Calculated properties

Calculations on ZrCoGa(11-21) surface in P-62m with RPBE yield a DFT-RPBE adsorption energy Ead of molecularly adsorbed N2 of -0.74 eV.
With r2SCAN meta-GGA, we obtain for Y7NbSi8O28 in P1 a theoretical density of 4.11 g/cm^3, a formation energy with respect to competing phases of 32 meV atom⁻¹ and an energy of cohesion of 6.85 eV per atom.